pristine Cu(111), reaction [C5H7O2]* + Ru(PhEt)(Et-chd) → [C5H7O2]Ru(PhEt)* + Et-chd (Ru(PhEt)(Et-chd) = (1-ethyl-1,4-cyclohexadiene)(ethylbenzene)ruthenium) at a full inhibitor layer of acetylacetone (enol) (bound by Hacac → C5H7O2* + ½ H2; 2.7 per nm²), less one molecule per cell,, 1.48 nm² supercell
functional: optB88-vdW//r²SCAN+rVV10
remark: not checked against measurements; from a constrained structure, not a true saddle; the constraint may raise the top; the true top may be higher
E_TS relative to the separated reactants: 0.27 eV
activation barrier from the adsorbed state: 1.65 eV

pristine W(110), reaction [C4H9S]* + MoO2Cl2 → Cl* + [C4H9S]MoO2Cl* at a full inhibitor layer of butanethiol (bound by BuSH → C4H9S* + ½ H2; 6.1 per nm²), 1.48 nm² supercell
functional: optB88-vdW//r²SCAN+rVV10
remark: not checked against measurements; the top may be a constrained point on the way into the layer
E_TS relative to the separated reactants: 1.78 eV

amorphous HfO2 with 6.7 OH per nm², reaction O-H* + HfCpCl3 → O-HfCl3* + CpH (HfCpCl3 = trichloro(cyclopentadienyl)hafnium) at a full inhibitor layer of butanethiol (bound by BuSH + OH* → C4H9S* + H2O; 3.3 per nm²), 1.19 nm² cell
functional: optB88-vdW//r²SCAN+rVV10
remark: not checked against measurements; an unconfirmed saddle; one patch of a glass that a learned potential made
E_TS relative to the separated reactants: 0.62 eV
activation barrier from the adsorbed state: 2.07 eV
change in transition-state energy on inhibition, inhibited minus uninhibited, most favourable site on each surface: 1.79 eV

bare Ru(0001), reaction HfCp(NMe2)3 → C11H22HfN3* + H* (by C-H scission; HfCp(NMe2)3 = (cyclopentadienyl)tris(dimethylamido)hafnium) at a full inhibitor layer of octylphosphonic acid (bound by OctPO3H2 → PC8H18O3* + ½ H2; 5.7 per nm²), less one molecule per cell,, 1.57 nm² cell
functional: rev-vdW-DF2//r²SCAN+rVV10
remark: not checked against measurements; from a constrained structure, not a true saddle; the inhibitors move aside, over an unknown barrier; the reference layer relaxed to a lower form
E_TS relative to the separated reactants: 6.72 eV
activation barrier from the adsorbed state: 7.38 eV
change in transition-state energy on inhibition, inhibited minus uninhibited, most favourable site on each surface: 9.05 eV

pristine Pt(111), reaction MoO2Cl2 → MoO2Cl* + Cl* at a full inhibitor layer of pyridine (bound by pyridine → C5H4N* + ½ H2; 4.2 per nm²), less one molecule per cell,, 1.67 nm² supercell
functional: optB88-vdW//r²SCAN+rVV10
remark: not checked against measurements
E_TS relative to the separated reactants: -1.34 eV
activation barrier from the adsorbed state: 0.06 eV
change in transition-state energy on inhibition, inhibited minus uninhibited, most favourable site on each surface: -0.23 eV
energy of the adsorbed products relative to the separated reactants: -1.37 eV

bare TiN(100), reaction MoO2Cl2 → MoO2Cl* + Cl* at a full inhibitor layer of 1,2-ethanedithiol (bound by ethanedithiol → C2H5S2* + ½ H2; 3.4 per nm²), less one molecule per cell,, 1.78 nm² cell
functional: r²SCAN+rVV10
remark: not checked against measurements; an unconfirmed saddle; the reference layer relaxed to a lower form
E_TS relative to the separated reactants: -2.38 eV
activation barrier from the adsorbed state: 0.99 eV
change in transition-state energy on inhibition, inhibited minus uninhibited, most favourable site on each surface: 1.57 eV

amorphous SiO2 surface with an OH density of 4.1 nm⁻², reaction Mo(MeCp)(CO)2(NO) → Mo(MeCp)(CO)(NO)* + CO (Mo(MeCp)(CO)2(NO) = dicarbonyl(methylcyclopentadienyl)(nitrosyl)molybdenum) at a full inhibitor layer of (dimethylamino)trimethylsilane (bound by SiMe3(NMe2) + H* → SiC3H9* + C2H7N; 2.8 per nm²), 1.45 nm² supercell
functional: rev-vdW-DF2//r²SCAN+rVV10
remark: not checked against measurements; one patch of a glass that a learned potential made; the slab has a lower form
E_TS relative to the separated reactants: 2.17 eV
activation barrier from the adsorbed state: 2.67 eV
change in transition-state energy on inhibition, inhibited minus uninhibited, most favourable site on each surface: 1.27 eV
energy of the adsorbed products relative to the separated reactants: 1.76 eV
ΔE, separated reactants → separated products: 1.88 eV

bare Mo(110), reaction MoO2Cl2 → MoO2Cl2* (between the inhibitors) at a full inhibitor layer of CF3C2H4SH (bound by CF3C2H4SH → C3H4SF3* + ½ H2; 5.9 per nm²), less one molecule per cell,, 1.54 nm² cell
functional: rev-vdW-DF2//r²SCAN+rVV10
remark: not checked against measurements; the reference layer relaxed to a lower form; the top may be a constrained point on the way into the layer
E_TS relative to the separated reactants: 0.42 eV
activation barrier from the adsorbed state: 0.73 eV

amorphous Al2O3 surface with an OH density of 7.2 nm⁻², reaction O-H* + SiMe2Cl2 → O-SiMe2Cl* + HCl (SiMe2Cl2 = dichlorodimethylsilane), 1.11 nm² supercell
functional: rev-vdW-DF2//r²SCAN+rVV10
remark: r2SCAN+rVV10 missed its lab check on barriers; a lower path may exist; an adduct forms first, over the path's highest saddle; one patch of a glass that a learned potential made; the slab has a lower form
transition-state energy (relative to the separated reactants, after an earlier step): -0.77 eV
transition-state energy of an earlier step on adsorption (relative to the separated reactants): -0.15 eV

hydroxylated (0001) face of hexagonal La2O3 at an areal OH density of 10.0 nm⁻², reaction O-H* + MoCl5 → O-MoCl4* + HCl at a full inhibitor layer of butanethiol (bound by BuSH + OH* → C4H9S* + H2O; 5.8 per nm²), 1.20 nm² supercell
functional: HSE06-D3(BJ)//r²SCAN+rVV10
remark: not checked against measurements; from a constrained structure, not a true saddle; the slab has a lower form; the surface has many forms, and lower ones may exist
E_TS relative to the separated reactants: 3.63 eV
change in transition-state energy on inhibition, inhibited minus uninhibited, most favourable site on each surface: 7.85 eV

germanium (100) surface, 2×1 dimer reconstruction, with one hydrogen atom on each dimer atom, reaction Ge-H* + MoOCl4 → Ge-MoOCl3* + HCl, 1.28 nm² supercell
functional: rev-vdW-DF2//r²SCAN+rVV10
remark: r2SCAN+rVV10 missed its lab check on barriers; the path was followed in a higher electronic state
E_TS relative to the separated reactants: 0.05 eV